First-principles data

compound & case & method & remark & result \\
\hline
the aqueous cleavage of the Si-N bond of Si(NH2)2F-NHSiH3 (a cluster model of silicon nitride) by acid hydrolysis with H3O⁺ & no further explicit waters, etchant at 1 mol/L, associative path & ωB97M-V/SMD//B3LYP-D4 & this method missed its lab check; with so few waters the separated reactants lie too high, so the etchant seems too reactive & Gibbs free energy of the reactant complex relative to the separated reactants at 25 °C -66.9 kJ/mol; ΔG at 25 °C from the separated reactants to the first transition state (Si–O bond formation with hydrogen transfer) -4.1 kJ/mol; ΔG(INT1, adduct) at 25 °C relative to separated reactants -133.9 kJ/mol; ΔG(separated reactants → TS2) at 25 °C (H transfer) -1.5 kJ/mol; Gibbs free energy of the second intermediate (adduct) relative to the separated reactants at 25 °C -112.8 kJ/mol; ΔG(TS3, Si–N cleavage) vs. separated reactants at 25 °C -82.7 kJ/mol \\
Si-N bond scission by aqueous HF in Si(NHSiH₃)(OH)₂-NHSiH₃ (a model cluster for Si3N4) & associative pathway, 3 additional explicit waters, etchant concentration 1 mol/L & ωB97M-V/SMD//B3LYP-D4 & this method missed its lab check & Gibbs free energy of the reactant complex relative to the separated reactants at 25 °C 34.3 kJ/mol; relative Gibbs energy of TS1 (Si-F formation, 25 °C, separated reactants taken as zero) 52.4 kJ/mol; ΔG(INT1, adduct) at 25 °C relative to separated reactants -13.3 kJ/mol; Gibbs free energy of the second intermediate (adduct) relative to the separated reactants at 25 °C -8.1 kJ/mol; Gibbs free energy of TS2 (Si–N bond cleavage) relative to the separated reactants at 25 °C -4.5 kJ/mol; Gibbs free energy of the product complex relative to the separated reactants at 25 °C -31.3 kJ/mol \\
wet-etch step in which HCl in water breaks the In-Sb bond of the InSb cluster model In(OH)₂(H₂O)-SbH₂ & reactants plus 3 explicit H2O, preformed etchant complex conc. 1 M, incoming group attaches to the metal first & r2SCAN-D4/SMD//B3LYP-D4 & this method missed its lab check; includes the metal's uptake of water; the metal may hold too few waters & Gibbs free energy of the reactant complex relative to the separated reactants at 25 °C -52.5 kJ/mol; relative Gibbs energy of TS1 (In-Cl formation, 25 °C, separated reactants taken as zero) -40.3 kJ/mol; relative free energy ΔG of IM1 at 25 °C (bond still intact, new ligand other than water at the metal centre, separated reactants taken as zero) -76.2 kJ/mol; G_rel of the 2nd TS (3 H transfers, T = 25 °C, zero at isolated reactants) 49.2 kJ/mol; ΔG of the second intermediate vs. separated reactants (bond intact, new ligand other than H2O on the metal, 25 °C) 5.4 kJ/mol; Gibbs free energy of the product complex relative to the separated reactants at 25 °C -5.7 kJ/mol \\
cleavage by aqueous HF₂⁻ of the Si–N bond in the hydrogen-rich nitride or polysilazane cluster model SiH₃-NHSiH₃ & associative pathway, 3 additional explicit waters, etchant concentration 1 mol/L & LC-ωPBE-D3(BJ)/SMD//B3LYP-D4 & this method missed its lab check & Gibbs free energy of the reactant complex relative to the separated reactants at 25 °C 28.7 kJ/mol; ΔG at 25 °C from the separated reactants to the first transition state (Si–F bond formation with hydrogen transfer) 47.2 kJ/mol; free energy of the adduct intermediate relative to the isolated reactants at 25 °C -9.6 kJ/mol; Gibbs free energy of the product complex relative to the separated reactants at 25 °C -18.6 kJ/mol \\
H₂SO₄-assisted Si-O hydrolysis step in aqueous etching of SiO₂ (modeled by the Si(OSiH₃)(OH)₂-OSiH₃ cluster) & extra explicit H2O: 3, etchant: 1 mol/L, preassociated, mechanism: associative & PBE0-D3(BJ)/SMD//B3LYP-D4 & this method missed its lab check & Gibbs free energy of the reactant complex relative to the separated reactants at 25 °C 14.8 kJ/mol; relative Gibbs energy of TS1 (Si-O formation, 25 °C, separated reactants taken as zero) 72.6 kJ/mol; ΔG(INT1, adduct) at 25 °C relative to separated reactants 66.9 kJ/mol; G_rel of the 2nd TS (2 H transfers, T = 25 °C, zero at isolated reactants) 72.4 kJ/mol; Gibbs free energy of the second intermediate (adduct) relative to the separated reactants at 25 °C 72.4 kJ/mol; ΔG(isolated reactants → TS3) at 25 °C with Si-O bond breaking and H transfer in TS3 73.8 kJ/mol \\
aqueous-phase rupture of the Ti–N linkage in Ti(OH)₃-NH₂, a molecular model of surface-oxidised titanium nitride, by H₂O₂ whose O–O bond stays unbroken & 3 additional explicit H₂O, etchant at 1 mol L⁻¹, path starting with binding of the new group at the metal center & PBE0-D3(BJ)/SMD//B3LYP-D4 & this method missed its lab check; includes the metal's uptake of water; the metal may hold too few waters & Gibbs free energy of the reactant complex relative to the separated reactants at 25 °C -9.9 kJ/mol; relative Gibbs energy of TS1 (Ti-O formation, 25 °C, separated reactants taken as zero) 1.9 kJ/mol; relative free energy ΔG of IM1 at 25 °C (bond still intact, new ligand other than water at the metal centre, separated reactants taken as zero) -3.5 kJ/mol; ΔG(separated reactants → TS2) at 25 °C (H transfer) 30.7 kJ/mol; ΔG of the second intermediate vs. separated reactants (bond intact, new ligand other than H2O on the metal, 25 °C) -12.1 kJ/mol; TS3 free energy relative to the reactants at infinite separation (Ti-O bond-forming step with H transfer, T = 25 °C) -19.6 kJ/mol \\
the aqueous cleavage of the Ge-Si bond of Ge(SiH3)3-SiH3 (a cluster model of SiGe) by F⁻ & 3 further explicit waters, etchant at 1 mol/L, direct path with no adduct & r2SCAN-D4/SMD//B3LYP-D4 & this method missed its lab check & Gibbs free energy of the reactant complex relative to the separated reactants at 25 °C 34.8 kJ/mol; Gibbs free energy change from the isolated reactants to the first transition state, where the germanium–fluorine bond forms and the germanium–silicon bond breaks, at 25 °C 185.3 kJ/mol; free energy at 25 °C of the bond-cleaved intermediate with a new group on the centre, relative to the isolated reactants 180.8 kJ/mol; ΔG(separated reactants → TS2) for Ge–O bond formation with transfer of H at 25 °C 178.0 kJ/mol; Gibbs free energy of the product complex relative to the separated reactants at 25 °C 74.4 kJ/mol \\
the aqueous cleavage of the Si-Si bond of SiH2(OH)-SiH2CH3 (a cluster model of carbon-doped silicon) by HF & 3 further explicit waters, etchant at 1 mol/L, associative path & DLPNO-CCSD(T)/CBS//B3LYP-D4 plus ωB97M-V/SMD solvation & this method missed its lab check & Gibbs free energy of the reactant complex relative to the separated reactants at 25 °C 24.3 kJ/mol; free energy of the adduct intermediate relative to the isolated reactants at 25 °C 76.9 kJ/mol; free energy of the second transition state (Si–Si bond breaking with hydrogen transfer) with respect to the isolated reactants at 25 °C 114.9 kJ/mol; Gibbs free energy of the product complex relative to the separated reactants at 25 °C -102.3 kJ/mol \\
H₃O⁺-mediated Si–O bond hydrolysis in Si(OSiH₃)₃–OSiH₃ (SiO₂ cluster model) in aqueous solution & associative pathway, 3 additional explicit waters, etchant concentration 1 mol/L & ωB97M-V/SMD//B3LYP-D4 & this method missed its lab check; probably too high, as the hydronium must stay beside the bond & Gibbs free energy of the reactant complex relative to the separated reactants at 25 °C 44.3 kJ/mol; ΔG(INT1, adduct) at 25 °C relative to separated reactants 95.9 kJ/mol; ΔG(separated reactants → TS2) at 25 °C (H transfer) 96.8 kJ/mol; Gibbs free energy of the second intermediate (adduct) relative to the separated reactants at 25 °C 85.9 kJ/mol; ΔG(TS3, Si–O cleavage) vs. separated reactants at 25 °C 87.3 kJ/mol; Gibbs free energy of the product complex relative to the separated reactants at 25 °C 59.1 kJ/mol \\
breaking of the Si-N bond by OH⁻(aq) in SiN_x modeled as the cluster SiF₃-NHSiH₃ & associative pathway, 3 additional explicit waters, etchant concentration 1 mol/L & ωB97M-V/SMD//B3LYP-D4 & this method missed its lab check & Gibbs free energy of the reactant complex relative to the separated reactants at 25 °C 6.5 kJ/mol; ΔG at 25 °C from the separated reactants to the first transition state (Si–O bond formation with hydrogen transfer) 34.0 kJ/mol; ΔG(INT1, adduct) at 25 °C relative to separated reactants -76.9 kJ/mol; ΔG(separated reactants → TS2) at 25 °C (H transfer) -12.5 kJ/mol; Gibbs free energy of the second intermediate (adduct) relative to the separated reactants at 25 °C -18.7 kJ/mol; Gibbs energy ΔG at 25 °C of the third intermediate (an adduct) referenced to infinitely separated reactants -43.1 kJ/mol \\
breaking of the Si-N bond of the SiN_x model cluster Si(NH₂)₂(OH)-N(SiH₃)₂ by the HF/H₃O⁺ pair in water & extra explicit H2O: 3, etchant: 1 mol/L, preassociated, mechanism: associative & r2SCAN-D4/SMD//B3LYP-D4 & this method missed its lab check & Gibbs free energy of the reactant complex relative to the separated reactants at 25 °C -19.9 kJ/mol; ΔG at 25 °C from the separated reactants to the first transition state (Si–F bond formation with hydrogen transfer) -11.9 kJ/mol; ΔG(INT1, adduct) at 25 °C relative to separated reactants -48.7 kJ/mol; G_rel of the 2nd TS (2 H transfers, T = 25 °C, zero at isolated reactants) -51.8 kJ/mol; Gibbs free energy of the second intermediate (adduct) relative to the separated reactants at 25 °C -94.8 kJ/mol; free energy of the Si–O bond-forming transition state TS3 relative to the isolated reactants at 25 °C -71.3 kJ/mol \\
the aqueous cleavage of the Hf-O bond of Hf(OH)2F-OHf(OH)3 (a cluster model of HfO2) by OH⁻ & 3 further explicit waters, etchant at 1 mol/L, hydrolysis & r2SCAN-D4/SMD//B3LYP-D4 & this method missed its lab check; includes the metal's uptake of water; the metal may hold too few waters; forms with a further bridge, which can be much lower, were left out & Gibbs free energy of the reactant complex relative to the separated reactants at 25 °C -150.5 kJ/mol; Gibbs free energy of activation for Hf–O bond cleavage at 25 °C relative to the separated reactants -98.8 kJ/mol; Gibbs free energy of the product complex relative to the separated reactants at 25 °C -103.9 kJ/mol \\
the aqueous cleavage of the Si-O bond of Si(CH3)2(CH2OC(O)(C(CH3)(=CH2)))-OCH3 by OH⁻ & 3 further explicit waters, etchant at 1 mol/L, associative path & LC-ωPBE-D3(BJ)/SMD//B3LYP-D4 & this method missed its lab check & Gibbs free energy of the reactant complex relative to the separated reactants at 25 °C 32.1 kJ/mol; relative Gibbs energy of TS1 (Si-O formation, 25 °C, separated reactants taken as zero) 61.3 kJ/mol; free energy of the adduct intermediate relative to the isolated reactants at 25 °C 51.1 kJ/mol; Gibbs free energy of TS2 (Si–O bond cleavage) relative to the separated reactants at 25 °C 56.1 kJ/mol; Gibbs free energy of the product complex relative to the separated reactants at 25 °C 5.4 kJ/mol \\
F⁻-induced Zr–O bond scission in the ZrO₂ model cluster Zr(OH)₂F-OZr(OH)₃ in water & 3 additional explicit H₂O, etchant at 1 mol L⁻¹, path starting with binding of the new group at the metal center & ωB97M-V/SMD//B3LYP-D4 & this method missed its lab check; includes the metal's uptake of water; the metal may hold too few waters; forms with a further bridge, which can be much lower, were left out & Gibbs free energy of the reactant complex relative to the separated reactants at 25 °C -36.1 kJ/mol; ΔG at 25 °C from the separated reactants to the first transition state (Zr–F bond formation with hydrogen transfer) -23.3 kJ/mol; intermediate free energy referenced to the free reactants (bond not yet broken, entering group other than water bonded to the metal, 25 °C) -117.0 kJ/mol; Gibbs free energy of TS2 (Zr–O bond cleavage) relative to the separated reactants at 25 °C -60.5 kJ/mol; Gibbs free energy of the product complex relative to the separated reactants at 25 °C -69.3 kJ/mol \\
the aqueous cleavage of the Si-H bond of Si(GeH3)2(OH)-H (a cluster model of SiGe) by OH⁻ & 3 further explicit waters, etchant at 1 mol/L, associative path & ωB97M-V/SMD//B3LYP-D4 & this method missed its lab check & Gibbs free energy of the reactant complex relative to the separated reactants at 25 °C -14.8 kJ/mol; ΔG‡(TS1) relative to separated reactants (Si–O formation + 2 H transfers, 25 °C) 42.3 kJ/mol; ΔG(INT1, adduct) at 25 °C relative to separated reactants 2.8 kJ/mol; Gibbs free energy of TS2 (Si–H bond cleavage) relative to the separated reactants at 25 °C 43.1 kJ/mol; ΔG(separated reactants → Int2) at 25 °C, with the bond cleaved and a new substituent on the central atom 25.5 kJ/mol; Gibbs free energy of the product complex relative to the separated reactants at 25 °C -84.5 kJ/mol \\
the aqueous cleavage of the B-O bond of B(OH)2-OSi(OH)3 (a cluster model of borosilicate glass) by HF & 3 further explicit waters, etchant at 1 mol/L, associative path & r2SCAN-D4/SMD//B3LYP-D4 & this method missed its lab check & Gibbs free energy of the reactant complex relative to the separated reactants at 25 °C 10.0 kJ/mol; ΔG at 25 °C from the separated reactants to the first transition state (B–F bond formation with hydrogen transfer) 41.0 kJ/mol; ΔG(INT1, adduct) at 25 °C relative to separated reactants 12.6 kJ/mol; Gibbs free energy of the second intermediate (adduct) relative to the separated reactants at 25 °C 24.6 kJ/mol; ΔG(TS3, B–O cleavage) vs. separated reactants at 25 °C 36.2 kJ/mol; Gibbs free energy of the product complex relative to the separated reactants at 25 °C 9.8 kJ/mol \\
aqueous cleavage of the Si-O bond of SiF3-OPO(OH)2 (a cluster model of phosphosilicate glass) by F⁻ & associative pathway, 3 additional explicit waters, etchant concentration 1 mol/L & PBE0-D3(BJ)/SMD//B3LYP-D4 & this method missed its lab check & Gibbs free energy of the reactant complex relative to the separated reactants at 25 °C -33.5 kJ/mol; ΔG(INT1, adduct) at 25 °C relative to separated reactants -51.5 kJ/mol; ΔG(separated reactants → TS2) at 25 °C (H transfer) -39.7 kJ/mol; Gibbs free energy of the second intermediate (adduct) relative to the separated reactants at 25 °C -58.7 kJ/mol; TS3 free energy relative to the reactants at infinite separation (Si-F bond-forming step with H transfer, T = 25 °C) -39.2 kJ/mol; Gibbs energy ΔG at 25 °C of the third intermediate (an adduct) referenced to infinitely separated reactants -66.5 kJ/mol \\
reaction of aqueous HF with Si(GeH₃)(OH)₂-H (a cluster model of SiGe) that breaks the Si-H bond & associative pathway, 3 additional explicit waters, etchant concentration 1 mol/L & PBE0-D3(BJ)/SMD//B3LYP-D4 & this method missed its lab check & Gibbs free energy of the reactant complex relative to the separated reactants at 25 °C 15.4 kJ/mol; ΔG‡(TS1) relative to separated reactants (Si–F formation + 2 H transfers, 25 °C) 49.9 kJ/mol; free energy of the adduct intermediate relative to the isolated reactants at 25 °C 45.8 kJ/mol; relative Gibbs energy of TS2 (Si-H cleavage and H transfer, 25 °C, separated reactants = 0) 60.9 kJ/mol; Gibbs free energy of the product complex relative to the separated reactants at 25 °C -81.5 kJ/mol \\
rupture of the Si–N linkage of Si(NH₂)(OH)₂–NH₂ (a molecular model of silicon nitride) on reaction with the F⁻ ion in water & associative pathway, 3 additional explicit waters, etchant concentration 1 mol/L & ωB97M-V/C-PCM//B3LYP-D4 & this method missed its lab check & Gibbs free energy of the reactant complex relative to the separated reactants at 25 °C 15.0 kJ/mol; relative Gibbs energy of TS1 (Si-F formation, 25 °C, separated reactants taken as zero) 57.9 kJ/mol; ΔG(INT1, adduct) at 25 °C relative to separated reactants 34.2 kJ/mol; ΔG(separated reactants → TS2) at 25 °C (H transfer) 48.3 kJ/mol; Gibbs free energy of the second intermediate (adduct) relative to the separated reactants at 25 °C 36.6 kJ/mol; Gibbs energy ΔG at 25 °C of the third intermediate (an adduct) referenced to infinitely separated reactants 29.4 kJ/mol \\
Si-H scission by HF₂⁻ (aq., Si(OSiH₃)₂(SiH₃)-H cluster for native Si oxide) & associative pathway, 3 additional explicit waters, etchant concentration 1 mol/L & ωB97M-V/C-PCM//B3LYP-D4 & this method missed its lab check & Gibbs free energy of the reactant complex relative to the separated reactants at 25 °C 39.2 kJ/mol; ΔG at 25 °C from the separated reactants to the first transition state (Si–O bond formation with hydrogen transfer) 82.1 kJ/mol; ΔG(INT1, adduct) at 25 °C relative to separated reactants 75.9 kJ/mol; Gibbs energy of the second transition state relative to the separated reactants (Si-F forms, Si-O breaks and H transfer, 25 °C) 104.9 kJ/mol; Gibbs free energy of the second intermediate (adduct) relative to the separated reactants at 25 °C 29.6 kJ/mol; Gibbs energy of the third transition state relative to the separated reactants (Si-H breaks and H transfer, 25 °C) 62.9 kJ/mol \\
Si–Si bond cleavage in the SiGe cluster model SiH(GeH₃)(SiH₃)-SiH₃ by F⁻ in aqueous solution & associative pathway, 3 additional explicit waters, etchant concentration 1 mol/L & LC-ωPBE-D3(BJ)/SMD//B3LYP-D4 & this method missed its lab check & Gibbs free energy of the reactant complex relative to the separated reactants at 25 °C 37.2 kJ/mol; relative Gibbs energy of TS1 (Si-F formation, 25 °C, separated reactants taken as zero) 67.2 kJ/mol; ΔG(INT1, adduct) at 25 °C relative to separated reactants 63.6 kJ/mol; ΔG(separated reactants → Int2) at 25 °C, with the bond cleaved and a new substituent on the central atom 129.0 kJ/mol; TS3 free energy relative to the reactants at infinite separation (Si-O bond-forming step with H transfer, T = 25 °C) 131.9 kJ/mol; Gibbs free energy of the product complex relative to the separated reactants at 25 °C 5.0 kJ/mol \\
Ge-Ge scission by H2O(l) (Ge model cluster: GeF₃-GeH₃) & model with 3 extra explicit waters, reacting associatively in pure water & PBE0-D3(BJ)/SMD//B3LYP-D4 & this method missed its lab check & Gibbs free energy of the reactant complex relative to the separated reactants at 25 °C 24.3 kJ/mol; ΔG(INT1, adduct) at 25 °C relative to separated reactants 11.7 kJ/mol; Gibbs free energy of the second intermediate (adduct) relative to the separated reactants at 25 °C 36.6 kJ/mol; Gibbs energy of the third transition state relative to the separated reactants (Ge-Ge breaks and 2 H transfers, 25 °C) 186.6 kJ/mol; Gibbs free energy of the product complex relative to the separated reactants at 25 °C 28.3 kJ/mol \\
breaking of the Si-N bond by HF₂⁻(aq) in SiN_x modeled as the cluster Si(OH)₃-N(SiH₃)₂ & associative pathway, 3 additional explicit waters, etchant concentration 1 mol/L & DLPNO-CCSD(T)/CBS//B3LYP-D4 plus ωB97M-V/SMD solvation & this method missed its lab check & Gibbs free energy of the reactant complex relative to the separated reactants at 25 °C 13.9 kJ/mol; relative Gibbs energy of TS1 (Si-F formation, 25 °C, separated reactants taken as zero) 58.3 kJ/mol; ΔG(INT1, adduct) at 25 °C relative to separated reactants 30.8 kJ/mol; ΔG(separated reactants → TS2) at 25 °C (H transfer) 75.5 kJ/mol; Gibbs free energy of the second intermediate (adduct) relative to the separated reactants at 25 °C 24.5 kJ/mol; ΔG(TS3, Si–N cleavage) vs. separated reactants at 25 °C 26.5 kJ/mol \\
Si-O bond breaking by H₂PO₄⁻(aq) in SiO₂ modeled as a Si(OSiH₃)₂(OH)-OSiH₃ cluster & associative pathway, 3 additional explicit waters, etchant concentration 1 mol/L & PBE0-D3(BJ)/SMD//B3LYP-D4 & this method missed its lab check & Gibbs free energy of the reactant complex relative to the separated reactants at 25 °C 6.8 kJ/mol; relative Gibbs energy of TS1 (Si-O formation, 25 °C, separated reactants taken as zero) 48.9 kJ/mol; free energy of the adduct intermediate relative to the isolated reactants at 25 °C 34.8 kJ/mol; Gibbs free energy ΔG at 25 °C of the second transition state, in which the Si–O bond breaks and H is transferred, referenced to infinitely separated reactants 55.9 kJ/mol; Gibbs free energy of the product complex relative to the separated reactants at 25 °C 16.5 kJ/mol \\
aqueous cleavage of the Al-N bond of Al(OH)2(H2O)-NHAl(OH)2(H2O) (a cluster model of AlN) by H2O2 (keeping its O-O bond) & 3 additional explicit H₂O, etchant at 1 mol L⁻¹, path starting with binding of the new group at the metal center & LC-ωPBE-D3(BJ)/SMD//B3LYP-D4 & this method missed its lab check; includes the metal's uptake of water; the metal may hold too few waters; forms with a further bridge, which can be much lower, were left out & Gibbs free energy of the reactant complex relative to the separated reactants at 25 °C -0.6 kJ/mol; relative Gibbs energy of TS1 (Al-O formation, 25 °C, separated reactants taken as zero) 19.3 kJ/mol; relative free energy ΔG of IM1 at 25 °C (bond still intact, new ligand other than water at the metal centre, separated reactants taken as zero) 10.6 kJ/mol; G_rel of the 2nd TS (2 H transfers, T = 25 °C, zero at isolated reactants) 16.7 kJ/mol; ΔG of the second intermediate vs. separated reactants (bond intact, new ligand other than H2O on the metal, 25 °C) 12.7 kJ/mol; ΔG(isolated reactants → TS3) at 25 °C with Al-N bond breaking and H transfer in TS3 63.6 kJ/mol \\
cleavage by aqueous HF of the Ti–N bond in a Ti(OH)₃-NHTi(OH)₃ cluster modeling the oxidized surface of titanium nitride & 3 additional explicit H₂O, etchant at 1 mol L⁻¹, path starting with binding of the new group at the metal center & ωB97M-V/SMD//B3LYP-D4 & this method missed its lab check; includes the metal's uptake of water; the metal may hold too few waters; forms with a further bridge, which can be much lower, were left out & Gibbs free energy of the reactant complex relative to the separated reactants at 25 °C -30.5 kJ/mol; relative Gibbs energy of TS1 (Ti-F formation, 25 °C, separated reactants taken as zero) -24.6 kJ/mol; intermediate free energy referenced to the free reactants (bond not yet broken, entering group other than water bonded to the metal, 25 °C) -49.3 kJ/mol; Gibbs free energy of TS2 (Ti–N bond cleavage) relative to the separated reactants at 25 °C -26.9 kJ/mol; Gibbs free energy of the product complex relative to the separated reactants at 25 °C -103.7 kJ/mol \\
aqueous cleavage of the Ga-O bond of Ga(OH)2(H2O)-OSn(OH)3 (a cluster model of an oxide of In, Ga, Zn or Sn, such as IGZO or ITO) by H2O2 (keeping its O-O bond) & 3 additional explicit H₂O, etchant at 1 mol L⁻¹, path starting with binding of the new group at the metal center & PBE0-D3(BJ)/SMD//B3LYP-D4 & this method missed its lab check; includes the metal's uptake of water; the metal may hold too few waters; forms with a further bridge, which can be much lower, were left out & Gibbs free energy of the reactant complex relative to the separated reactants at 25 °C -46.6 kJ/mol; ΔG at 25 °C from the separated reactants to the first transition state (Ga–O bond formation with hydrogen transfer) -3.4 kJ/mol; intermediate free energy referenced to the free reactants (bond not yet broken, entering group other than water bonded to the metal, 25 °C) -52.4 kJ/mol; Gibbs free energy of TS2 (Ga–O bond cleavage) relative to the separated reactants at 25 °C 4.7 kJ/mol; Gibbs free energy of the product complex relative to the separated reactants at 25 °C -25.9 kJ/mol \\
H₃O⁺-mediated Al–As bond hydrolysis in AlCl₂(H₂O)–AsH₂ (AlAs cluster model) in aqueous solution & 1 M etchant, +3 explicit H2O, hydrolytic cleavage & r2SCAN-D4/SMD//B3LYP-D4 & this method missed its lab check; includes the metal's uptake of water; the metal may hold too few waters & Gibbs free energy of the reactant complex relative to the separated reactants at 25 °C 16.5 kJ/mol; free energy ΔG at 25 °C of the first activated complex, for transfer of H, taking the separated reactants as zero 26.6 kJ/mol; relative Gibbs free energy of the intermediate at 25 °C (bond not yet cleaved, nothing new on the metal centre apart from water, separated reactants = 0) -55.0 kJ/mol; Gibbs free energy of the product complex relative to the separated reactants at 25 °C -74.8 kJ/mol \\
aqueous cleavage of the Si-N bond of Si(NHSiH3)3-NH2 (a cluster model of silicon nitride) by HO2⁻ (keeping its O-O bond) & associative pathway, 3 additional explicit waters, etchant concentration 1 mol/L & ωB97M-V/SMD//B3LYP-D4 & this method missed its lab check & Gibbs free energy of the reactant complex relative to the separated reactants at 25 °C 9.3 kJ/mol; relative Gibbs energy of TS1 (Si-O formation, 25 °C, separated reactants taken as zero) 51.0 kJ/mol; ΔG(INT1, adduct) at 25 °C relative to separated reactants 32.0 kJ/mol; ΔG(separated reactants → TS2) at 25 °C (H transfer) 50.9 kJ/mol; Gibbs free energy of the second intermediate (adduct) relative to the separated reactants at 25 °C 10.7 kJ/mol; free energy of the Si–O bond-forming transition state TS3 relative to the isolated reactants at 25 °C 49.2 kJ/mol \\
the aqueous cleavage of the Si-O bond of SiF3-OSi(OH)F2 (a cluster model of SiO2) by HF with H3O⁺ & 3 further explicit waters, etchant at 1 mol/L, its parts already together, associative path & r2SCAN-D4/SMD//B3LYP-D4 & this method missed its lab check & Gibbs free energy of the reactant complex relative to the separated reactants at 25 °C 24.4 kJ/mol; relative Gibbs energy of TS1 (Si-F formation, 25 °C, separated reactants taken as zero) 37.1 kJ/mol; ΔG(INT1, adduct) at 25 °C relative to separated reactants 15.4 kJ/mol; Gibbs free energy of TS2 (Si–O bond formation) relative to the separated reactants at 25 °C 32.4 kJ/mol; Gibbs free energy of the second intermediate (adduct) relative to the separated reactants at 25 °C 24.9 kJ/mol; Gibbs energy ΔG at 25 °C of the third intermediate (an adduct) referenced to infinitely separated reactants 29.6 kJ/mol \\
NH₃-assisted Ga-P hydrolysis step in aqueous etching of GaP (modeled by the Ga(OH)₂(H₂O)-PH₂ cluster) & 1 M etchant, +3 explicit H2O, hydrolytic cleavage & r2SCAN-D4/SMD//B3LYP-D4 & this method missed its lab check; includes the metal's uptake of water; the metal may hold too few waters & Gibbs free energy of the reactant complex relative to the separated reactants at 25 °C -35.9 kJ/mol; free energy ΔG at 25 °C of the first activated complex, for transfer of H, taking the separated reactants as zero 35.5 kJ/mol; relative Gibbs free energy of the intermediate at 25 °C (bond not yet cleaved, nothing new on the metal centre apart from water, separated reactants = 0) -3.8 kJ/mol; Gibbs free energy of the product complex relative to the separated reactants at 25 °C -32.9 kJ/mol \\
water-induced splitting of the Si–N linkage of Si(NH₂)(OH)₂-N(SiH₃)₂ (a molecular model of silicon nitride) in aqueous media & model with 3 extra explicit waters, reacting associatively in pure water & ωB97M-V/SMD//B3LYP-D4 & this method missed its lab check & Gibbs free energy of the reactant complex relative to the separated reactants at 25 °C 19.6 kJ/mol; ΔG‡(TS1) relative to separated reactants (Si–O formation + 2 H transfers, 25 °C) 64.9 kJ/mol; ΔG(INT1, adduct) at 25 °C relative to separated reactants 5.3 kJ/mol; Gibbs free energy of the second intermediate (adduct) relative to the separated reactants at 25 °C 61.8 kJ/mol; Gibbs free energy of the product complex relative to the separated reactants at 25 °C -32.5 kJ/mol \\